Calculated properties

Q: What does HSE give for ZnScInSe3 (space group #63)?
A: The theoretical VBM–CBM gap is 1.75 eV.